Computed values

## gaseous P(SMe)3⁺, doublet, cation of: tris(methanethiolato)phosphine
ωB97X-D3(BJ) results
center-to-ligand P-S separation: 2.030 Å
angle subtended at P by two S atoms: 110 °